L12-ordered Au3Cu by HSE06 -> mean carrier speed at the Fermi energy 10.07 10⁵ m/s
Mn2CoPt [P4/mmm] by PBEsol (remark: doubtful) -> mean carrier speed at the Fermi energy 3.689 10⁵ m/s